DFT results

| formula | system | theory | remark | isotropic hf interaction constant a of ⁶⁹Ga [MHz] | ⁶⁹Ga anisotropic hyperfine parameter b (A∥ = a + 2b) [MHz] |
|---|---|---|---|---|---|
| beta-Ga2O3 | (Ca_{Ga} + V_{O}) complex, charge +2, spin 1/2, on the Ga site with 4 O at a mean 1.84 Å and the O site with 3 Ga at a mean 1.91 Å, about C1 symmetry, nucleus: Ga with 6 O at 1.92 to 2.08 Å, 2.06 Å from the atom with the most spin | r2SCAN on HSE06 geometries | the isotropic part lacks core polarization; in a test radical the isotropic part was over 25% off the all-electron value | -49.5 | -0.51 |
| GaN | (Sc_{Ga} + V_{N}) complex, charge -1, spin 1, about Cs symmetry, nucleus: Ga with 4 N at 1.92 to 1.95 Å, 5.42 Å from the atom with the most spin, mean of 2 alike | DD-PBE0 on HSE06 geometries | the ground state is unsure; the isotropic part lacks core polarization | 37.9 | 1.99 |
| GaAs | (Se_{As} + V_{Ga}) complex, charge -1, spin 1/2, about Cs symmetry, nucleus: Ga with 4 As at 2.43 to 2.48 Å, 2.43 Å from the atom with the most spin, mean of 2 alike | PBEsol on HSE06 geometries | probably depends on the cell's size; rough, as it's sensitive to the k-mesh; the isotropic part lacks core polarization | -10.1 | 1.76 |